## YPdGa (Pnma)
r2SCAN results
formation energy: -0.95 eV per atom